PET-OMAD-S (machine-learned potential) gives Cl4K2Pb (space group C2/m, No. 12) ((001) biaxial strain, ε = -0.8%) an average volume per atom of 30.4 Å^3/atom.